First-principles data

interstitial C near the polar-face SiO2/4H-SiC interfaces, model 3, 0.6 Å into the amorphous SiO2 from interface 2, the C face, (000-1), of 4H-SiC against SiO2, bonded to 1 C + 1 O at charge +2, bonded to 1 C + 1 H + 2 Si at charge -2; HSE (remark: one site in one model); net spin magnetic moment in charge state +2: 0.00 μB; d_min of the C atom (bond to O, q = +2): 1.145 Å; IAO charge of the C atom, charge state +2: 0.53 e
interstitial O near the interface of amorphous HfO2 on amorphous InGa3Zn2O8, 5.9 Å into the amorphous InGa3Zn2O8 from interface 1, bonded to 1 Ga + 1 O + 1 Zn at charge 0, bonded to 3 Ga at charge -2; HSE (remark: one site in one model; its depth differs with its charge); net spin magnetic moment in charge state -2: 0.00 μB; d_min of the O atom (bond to Ga, q = -2): 1.835 Å; IAO charge of the O atom, charge state -2: -0.80 e
O vacancy with 2 added H near the a-HfO2/a-SiO2 interface (model 2), 1.0 Å deep in a-HfO2, measured from interface 1; HSE (remark: one site in one model); net spin magnetic moment in charge state +1: 1 μB; largest Hirshfeld atomic magnetic moment, on Hf, in charge state +1: 0.42 μB
Si dangling bond (backed by three O) with added S near the interface of SiO2 on Si0.75Ge0.25(001) strained to Si, 3.6 Å deep in a-SiO2, measured from interface 2; HSE (remark: one site in one model); net spin magnetic moment in charge state 0: 1 μB; d_min of the S atom (bond to Si, q = 0): 2.113 Å; IAO charge of the S atom, charge state 0: -0.22 e; largest Hirshfeld atomic magnetic moment, on S, in charge state 0: 0.87 μB